Computed values

Formula  Symmetry  Case  Functional  Remark  Result
MgCd2ZnS4  R3m  neutral Zn-on-Mg antisite, 32-atom cell, from the pure elements  r2SCAN meta-GGA  -  formation energy E_f 1.43 eV
SrAl₂As₂(11-20)  P6₃/mmc, #194  8.0-Å-thick slab  r2SCAN meta-GGA  -  conduction band minimum below the vacuum level 3.14 eV
LaZrPd₂Sb₂  -  (11-20) slab, ≈9-Å-thick layer, indices in the ordered crystal's lattice basis  HSE06 hybrid DFT  -  calculated energy gap 0.00 eV
Co3NiCu2  P-6m2  (11-20) surface, 6.2 Å film  HISS  doubtful: it includes the strain energy of another functional's geometry  surface energy σ 1.05 J m-2
MoRu₄Co(11-20)  P-6m2, #187  6.7-Å-thick slab  HSE06 hybrid DFT  doubtful: it includes the strain energy of another functional's geometry  surface energy σ 2.62 J m-2
Ba₂Pt₈As  Cm, #8  substitutional La impurity at the Ba site (La(Ba)), site fraction 1/6  mBEEF  -  electronic DOS in a window of about ±0.4 eV centered on the Fermi energy 0.480 states/eV per atom
CdZn₆S₇  R3m, #160  substitutional Bi impurity at the Zn site (Bi(Zn)) (site 2 of 6), site fraction 1/18  r2SCAN+D4  -  substitution energy E_sub 3.32 eV
CaBiO2Cl  P21/m  -  GW (G0W0@PBE)  -  calculated lowest direct bandgap 5.236 eV